Computed values

Crystal	System	Functional	Remark	Mean energy of the I p level in the valence band above the valence band edge [eV]	Bottom of the I p level in the valence band (above the valence band edge) [eV]	top of the I p-like level in the VB relative to the VBM [eV]	I p-level occupancy in the valence band [%]	Share on I of the I p level in the valence band [%]
I-doped InGaZnO₄ (R3m, 6.25% of O sites substituted, 3.1×10²¹ cm⁻³)	Ga and Zn separated into different layers, periodic neutral dopants, 1Ga+3Zn neighbor site, undoped r2SCAN lattice parameters, w/o SOC	LAK on r2SCAN geometries	not checked against measurements; the structure may be peculiar to so small a cell; its carriers are neither clearly free nor bound; the valence band edge is ill-defined	-0.13	-0.51	0.09	100	30